Relaxed structures from a DFT study of these cases:
- the H-O pair (interstitial H and interstitial O) in Co (Fm-3m); 108-site supercell
- interstitial H in Co (Fm-3m); 108-site supercell
- interstitial O in Co (Fm-3m); 108-site supercell

They can include metastable forms, forms that only their symmetry keeps from distorting, and reference structures, such as a clean host or a free molecule. Many lattices were held, and may come from another functional. Learned potentials proposed many of the starting structures, and made any amorphous part.

A supercell with interstitial H and interstitial O (108 Co, 1 H and 1 O atoms, net moment 193 μB), relaxed in r2SCAN:
110
Lattice="0 -10.5386 0 -10.5386 0 0 0 0 -10.5386" pbc="T T T"
Co -1.754 -7.024 -8.952
Co -10.51 -8.806 -8.81
Co -7.031 -8.789 -8.795
Co -3.533 -8.803 -8.84
Co -8.765 -7.023 -8.805
Co -5.294 -7.017 -8.812
Co -7.03 -5.258 -8.793
Co -10.515 -5.246 -8.806
Co -3.537 -5.241 -8.81
Co -8.775 -3.506 -8.791
Co -5.279 -3.504 -8.792
Co -1.754 -3.496 -8.805
Co -10.527 -1.761 -8.793
Co -7.027 -1.757 -8.791
Co -3.52 -1.761 -8.795
Co -8.773 -0.01 -8.792
Co -5.28 -0.011 -8.791
Co -1.748 -0.025 -8.812
Co -1.698 -8.968 -7.026
Co -8.766 -8.802 -7.026
Co -5.324 -8.796 -7.026
H -3.538 -8.808 -7.026
Co -10.371 -7.022 -7.026
Co -7.032 -7.019 -7.026
Co -3.698 -6.967 -7.026
O -1.758 -7.027 -7.026
Co -8.764 -5.246 -7.026
Co -5.3 -5.234 -7.026
Co -1.752 -5.102 -7.026
Co -10.515 -3.495 -7.026
Co -7.03 -3.498 -7.026
Co -3.533 -3.496 -7.026
Co -8.768 -1.761 -7.026
Co -5.283 -1.76 -7.026
Co -1.749 -1.763 -7.026
Co -3.526 -0.054 -7.026
Co -10.503 -0.03 -7.026
Co -7.029 -0.014 -7.026
Co -7.031 -8.789 -5.257
Co -7.03 -5.258 -5.258
Co -8.775 -3.506 -5.26
Co -5.279 -3.504 -5.259
Co -10.527 -1.761 -5.258
Co -7.027 -1.757 -5.261
Co -3.52 -1.761 -5.257
Co -8.773 -0.01 -5.259
Co -5.28 -0.011 -5.26
Co -10.51 -8.806 -5.241
Co -3.533 -8.803 -5.212
Co -8.765 -7.023 -5.246
Co -5.294 -7.017 -5.24
Co -10.515 -5.246 -5.245
Co -3.537 -5.241 -5.241
Co -1.754 -3.496 -5.246
Co -1.748 -0.025 -5.24
Co -1.754 -7.024 -5.1
Co -8.775 -8.789 -3.503
Co -5.28 -8.788 -3.502
Co -1.753 -8.803 -3.492
Co -10.518 -7.025 -3.494
Co -7.029 -7.024 -3.498
Co -3.534 -7.023 -3.492
Co -8.776 -5.262 -3.504
Co -5.279 -5.26 -3.502
Co -1.756 -5.248 -3.494
Co -10.531 -3.507 -3.504
Co -7.027 -3.507 -3.506
Co -3.52 -3.505 -3.503
Co -8.776 -1.758 -3.506
Co -5.276 -1.757 -3.507
Co -1.755 -1.76 -3.498
Co -10.529 -0.009 -3.502
Co -7.026 -0.006 -3.507
Co -3.519 -0.011 -3.502
Co -10.529 -8.792 -1.756
Co -7.027 -8.791 -1.756
Co -3.521 -8.791 -1.756
Co -8.772 -7.025 -1.756
Co -5.284 -7.024 -1.756
Co -1.756 -7.025 -1.756
Co -10.53 -5.261 -1.756
Co -7.028 -5.26 -1.756
Co -3.522 -5.26 -1.756
Co -8.777 -3.508 -1.756
Co -5.277 -3.506 -1.756
Co -1.755 -3.502 -1.756
Co -10.529 -1.759 -1.756
Co -7.026 -1.757 -1.756
Co -3.522 -1.758 -1.756
Co -8.776 -0.008 -1.756
Co -5.276 -0.007 -1.756
Co -1.755 -0.015 -1.756
Co -8.775 -8.789 -0.01
Co -5.28 -8.788 -0.011
Co -1.753 -8.803 -0.021
Co -10.518 -7.025 -0.019
Co -7.029 -7.024 -0.015
Co -3.534 -7.023 -0.021
Co -8.776 -5.262 -0.009
Co -5.279 -5.26 -0.011
Co -1.756 -5.248 -0.019
Co -10.531 -3.507 -0.009
Co -7.027 -3.507 -0.007
Co -3.52 -3.505 -0.01
Co -8.776 -1.758 -0.007
Co -5.276 -1.757 -0.006
Co -1.755 -1.76 -0.015
Co -10.529 -0.009 -0.011
Co -7.026 -0.006 -0.006
Co -3.519 -0.011 -0.011

A supercell with interstitial H and interstitial O (108 Co, 1 H and 1 O atoms, net moment 192.4 μB), relaxed in r2SCAN:
110
Lattice="0 -10.5386 0 -10.5386 0 0 0 0 -10.5386" pbc="T T T"
Co -8.782 -8.782 -10.528
Co -5.301 -8.782 -10.529
Co -1.725 -8.782 -10.529
Co -10.529 -7.017 -10.533
Co -7.035 -7.017 -10.533
Co -3.513 -6.994 -10.529
Co -8.782 -5.262 -10.534
Co -5.278 -5.26 -10.533
Co -1.748 -5.26 -10.533
Co -10.532 -3.513 -10.534
Co -7.033 -3.513 -10.534
Co -3.513 -3.513 -10.528
Co -8.782 -1.763 -10.534
Co -5.278 -1.766 -10.533
Co -1.748 -1.766 -10.533
Co -10.529 -0.008 -10.533
Co -7.035 -0.008 -10.533
Co -3.513 -0.032 -10.529
Co -3.513 -8.782 -8.853
Co -10.523 -8.782 -8.785
Co -7.042 -8.782 -8.785
Co -8.782 -7.016 -8.784
Co -5.281 -7.014 -8.789
Co -1.745 -7.014 -8.789
Co -10.532 -5.263 -8.783
Co -7.032 -5.263 -8.783
Co -3.513 -5.253 -8.785
Co -8.782 -3.513 -8.782
Co -5.279 -3.513 -8.784
Co -1.747 -3.513 -8.784
Co -10.532 -1.763 -8.783
Co -7.032 -1.763 -8.783
Co -3.513 -1.772 -8.785
Co -8.782 -0.01 -8.784
Co -5.281 -0.012 -8.789
Co -1.745 -0.012 -8.789
H -3.513 -8.782 -7.065
Co -8.782 -8.782 -7.038
Co -5.326 -8.782 -7.038
Co -1.7 -8.782 -7.038
Co -10.528 -7.016 -7.033
Co -7.036 -7.016 -7.033
Co -3.513 -6.969 -7.038
Co -8.782 -5.263 -7.03
Co -5.279 -5.259 -7.033
Co -1.746 -5.259 -7.033
Co -10.532 -3.513 -7.03
Co -7.032 -3.513 -7.03
Co -3.513 -3.513 -7.038
Co -8.782 -1.763 -7.03
Co -5.279 -1.767 -7.033
Co -1.746 -1.767 -7.033
Co -3.513 -0.057 -7.038
Co -10.528 -0.01 -7.033
Co -7.036 -0.01 -7.033
Co -3.513 -8.782 -5.383
Co -10.515 -8.782 -5.286
Co -7.049 -8.782 -5.286
Co -8.782 -7.015 -5.276
Co -5.296 -6.999 -5.286
Co -1.729 -6.999 -5.286
Co -10.53 -5.261 -5.274
Co -7.034 -5.261 -5.274
Co -3.513 -5.246 -5.286
Co -8.782 -3.513 -5.276
Co -5.28 -3.513 -5.276
Co -1.746 -3.513 -5.276
Co -10.53 -1.765 -5.274
Co -7.034 -1.765 -5.274
Co -3.513 -1.78 -5.286
Co -8.782 -0.01 -5.276
Co -5.296 -0.027 -5.286
Co -1.729 -0.027 -5.286
Co -8.782 -8.782 -3.511
Co -5.442 -8.782 -3.51
O -3.513 -8.782 -3.504
Co -1.583 -8.782 -3.51
Co -10.518 -7.003 -3.511
Co -7.046 -7.003 -3.511
Co -3.513 -6.853 -3.51
Co -8.782 -5.256 -3.512
Co -5.292 -5.249 -3.511
Co -1.734 -5.249 -3.511
Co -10.525 -3.513 -3.512
Co -7.039 -3.513 -3.512
Co -3.513 -3.513 -3.511
Co -8.782 -1.77 -3.512
Co -5.292 -1.777 -3.511
Co -1.734 -1.777 -3.511
Co -3.513 -0.173 -3.51
Co -10.518 -0.023 -3.511
Co -7.046 -0.023 -3.511
Co -10.516 -8.782 -1.736
Co -7.048 -8.782 -1.736
Co -8.782 -7.015 -1.748
Co -5.294 -7.001 -1.735
Co -1.732 -7.001 -1.735
Co -10.53 -5.261 -1.75
Co -7.034 -5.261 -1.75
Co -3.513 -5.247 -1.736
Co -8.782 -3.513 -1.748
Co -5.28 -3.513 -1.748
Co -1.746 -3.513 -1.748
Co -10.53 -1.765 -1.75
Co -7.034 -1.765 -1.75
Co -3.513 -1.779 -1.736
Co -8.782 -0.01 -1.748
Co -5.294 -0.024 -1.735
Co -1.732 -0.024 -1.735
Co -3.513 -8.782 -1.575

A supercell with interstitial H and interstitial O (108 Co, 1 H and 1 O atoms, net moment 193.1 μB), relaxed in r2SCAN:
110
Lattice="0 -10.5386 0 -10.5386 0 0 0 0 -10.5386" pbc="T T T"
Co -8.775 -8.787 -10.534
Co -1.75 -8.804 -10.524
Co -10.515 -7.024 -10.52
Co -7.029 -7.023 -10.529
Co -3.535 -7.019 -10.524
Co -8.776 -5.261 -10.533
Co -5.278 -5.259 -10.534
Co -1.755 -5.246 -10.52
Co -10.53 -3.507 -10.533
Co -7.027 -3.507 -10.537
Co -3.518 -3.506 -10.534
Co -8.776 -1.758 -10.537
Co -5.275 -1.758 -10.537
Co -1.754 -1.759 -10.529
Co -10.529 -0.008 -10.534
Co -7.027 -0.005 -10.537
Co -10.525 -8.791 -8.784
Co -7.029 -8.789 -8.788
Co -3.521 -8.79 -8.828
Co -8.77 -7.023 -8.783
Co -5.288 -7.019 -8.787
Co -1.751 -7.02 -8.785
Co -10.528 -5.259 -8.78
Co -7.028 -5.258 -8.784
Co -3.522 -5.256 -8.784
Co -8.776 -3.507 -8.785
Co -5.277 -3.506 -8.786
Co -1.754 -3.501 -8.783
Co -10.528 -1.759 -8.784
Co -7.027 -1.757 -8.787
Co -3.52 -1.76 -8.788
Co -8.776 -0.007 -8.786
Co -5.278 -0.009 -8.79
Co -1.75 -0.018 -8.787
Co -8.774 -8.789 -7.033
Co -5.316 -8.787 -7.032
H -3.51 -8.779 -7.031
Co -1.713 -8.804 -7.04
Co -10.513 -7.023 -7.041
Co -7.031 -7.021 -7.038
Co -3.535 -6.982 -7.04
Co -8.775 -5.26 -7.032
Co -5.281 -5.257 -7.033
Co -1.753 -5.244 -7.041
Co -10.529 -3.506 -7.032
Co -7.028 -3.507 -7.033
Co -3.52 -3.505 -7.033
Co -8.776 -1.758 -7.033
Co -5.278 -1.759 -7.033
Co -1.752 -1.761 -7.038
Co -10.526 -0.012 -7.033
Co -7.029 -0.009 -7.033
Co -3.517 -0.047 -7.032
Co -1.749 -7.018 -5.431
Co -10.511 -8.806 -5.288
Co -7.031 -8.791 -5.273
Co -8.764 -7.024 -5.287
Co -5.295 -7.019 -5.284
Co -7.029 -5.258 -5.277
Co -10.515 -5.246 -5.29
Co -3.537 -5.242 -5.288
Co -8.775 -3.506 -5.275
Co -5.28 -3.504 -5.274
Co -1.755 -3.495 -5.287
Co -10.527 -1.76 -5.277
Co -7.027 -1.758 -5.277
Co -3.521 -1.762 -5.273
Co -8.773 -0.01 -5.274
Co -5.281 -0.012 -5.269
Co -1.75 -0.026 -5.284
Co -3.539 -8.808 -5.242
Co -1.749 -8.957 -3.508
Co -8.765 -8.803 -3.511
Co -5.293 -8.802 -3.507
Co -10.374 -7.026 -3.512
Co -7.03 -7.023 -3.511
Co -3.688 -7.019 -3.508
O -1.762 -7.031 -3.505
Co -8.766 -5.248 -3.512
Co -5.291 -5.245 -3.511
Co -1.757 -5.105 -3.512
Co -10.518 -3.497 -3.512
Co -7.028 -3.5 -3.513
Co -3.533 -3.496 -3.511
Co -8.769 -1.759 -3.513
Co -5.283 -1.759 -3.511
Co -1.754 -1.76 -3.511
Co -10.514 -0.022 -3.511
Co -7.028 -0.014 -3.511
Co -3.533 -0.023 -3.507
Co -8.776 -3.507 -1.751
Co -5.278 -3.506 -1.751
Co -8.775 -0.009 -1.751
Co -5.278 -0.009 -1.751
Co -10.513 -8.805 -1.734
Co -7.029 -8.789 -1.748
Co -3.534 -8.803 -1.734
Co -8.766 -7.023 -1.736
Co -5.291 -7.022 -1.734
Co -7.029 -5.259 -1.749
Co -10.517 -5.248 -1.734
Co -3.535 -5.244 -1.734
Co -1.754 -3.497 -1.736
Co -10.528 -1.759 -1.749
Co -7.027 -1.757 -1.75
Co -3.52 -1.76 -1.748
Co -1.752 -0.022 -1.734
Co -1.755 -7.024 -1.582
Co -5.28 -8.787 0.001
Co -3.517 -0.011 0.001

A supercell with interstitial H and interstitial O (108 Co, 1 H and 1 O atoms, net moment 192.9 μB), relaxed in r2SCAN:
110
Lattice="0 -10.5386 0 -10.5386 0 0 0 0 -10.5386" pbc="T T T"
Co -7.027 -1.757 -8.952
Co -8.805 -10.518 -8.807
Co -5.254 -10.523 -8.808
Co -1.751 -10.536 -8.796
Co -7.031 -8.764 -8.805
Co -3.507 -8.776 -8.829
Co -0.003 -8.774 -8.794
Co -8.79 -7.023 -8.793
Co -5.267 -7.02 -8.796
Co -1.751 -7.021 -8.795
Co -7.027 -5.285 -8.806
Co -3.505 -5.272 -8.794
Co -0.005 -5.274 -8.791
Co -8.804 -3.535 -8.806
Co -5.248 -3.536 -8.807
Co -1.754 -3.521 -8.793
Co -3.495 -1.761 -8.805
Co -0.016 -1.758 -8.806
Co -0.013 -10.521 -7.026
Co -7.034 -10.377 -7.026
Co -8.804 -8.763 -7.026
Co -5.293 -8.762 -7.026
H -3.5 -8.769 -7.026
Co -1.713 -8.77 -7.026
Co -7.031 -7.018 -7.026
Co -3.501 -6.982 -7.026
Co -0.007 -7.02 -7.026
Co -8.805 -5.285 -7.026
Co -5.252 -5.282 -7.026
Co -1.751 -5.277 -7.026
Co -7.029 -3.687 -7.026
Co -3.494 -3.535 -7.026
Co -0.015 -3.536 -7.026
Co -8.957 -1.759 -7.026
O -7.033 -1.763 -7.026
Co -5.107 -1.765 -7.026
Co -1.749 -1.762 -7.026
Co -3.493 -0.024 -7.026
Co -1.751 -10.536 -5.256
Co -0.003 -8.774 -5.258
Co -8.79 -7.023 -5.258
Co -5.267 -7.02 -5.256
Co -1.751 -7.021 -5.256
Co -3.505 -5.272 -5.258
Co -0.005 -5.274 -5.26
Co -1.754 -3.521 -5.258
Co -8.805 -10.518 -5.245
Co -5.254 -10.523 -5.244
Co -7.031 -8.764 -5.246
Co -3.507 -8.776 -5.222
Co -7.027 -5.285 -5.246
Co -8.804 -3.535 -5.245
Co -5.248 -3.536 -5.245
Co -3.495 -1.761 -5.246
Co -0.016 -1.758 -5.246
Co -7.027 -1.757 -5.1
Co -7.028 -10.519 -3.493
Co -3.507 -10.537 -3.502
Co -0.005 -10.533 -3.504
Co -8.788 -8.775 -3.503
Co -5.267 -8.776 -3.502
Co -1.753 -8.777 -3.503
Co -7.027 -7.024 -3.499
Co -3.508 -7.022 -3.503
Co -0.003 -7.024 -3.505
Co -8.788 -5.274 -3.505
Co -5.263 -5.275 -3.504
Co -1.755 -5.272 -3.505
Co -7.026 -3.533 -3.494
Co -3.506 -3.519 -3.503
Co -0.005 -3.518 -3.505
Co -8.803 -1.757 -3.494
Co -5.25 -1.759 -3.493
Co -1.755 -1.758 -3.499
Co -8.79 -10.532 -1.756
Co -5.264 -10.533 -1.756
Co -1.755 -10.532 -1.756
Co -7.028 -8.77 -1.756
Co -3.509 -8.778 -1.756
Co -0.002 -8.777 -1.756
Co -8.789 -7.023 -1.756
Co -5.263 -7.024 -1.756
Co -1.754 -7.023 -1.756
Co -7.026 -5.28 -1.756
Co -3.507 -5.272 -1.756
Co -0.003 -5.272 -1.756
Co -8.79 -3.521 -1.756
Co -5.263 -3.521 -1.756
Co -1.754 -3.52 -1.756
Co -7.027 -1.758 -1.756
Co -3.501 -1.758 -1.756
Co -0.011 -1.757 -1.756
Co -7.028 -10.519 -0.02
Co -3.507 -10.537 -0.011
Co -0.005 -10.533 -0.009
Co -8.788 -8.775 -0.009
Co -5.267 -8.776 -0.011
Co -1.753 -8.777 -0.01
Co -7.027 -7.024 -0.014
Co -3.508 -7.022 -0.01
Co -0.003 -7.024 -0.007
Co -8.788 -5.274 -0.008
Co -5.263 -5.275 -0.009
Co -1.755 -5.272 -0.007
Co -7.026 -3.533 -0.019
Co -3.506 -3.519 -0.009
Co -0.005 -3.518 -0.008
Co -8.803 -1.757 -0.019
Co -5.25 -1.759 -0.02
Co -1.755 -1.758 -0.014
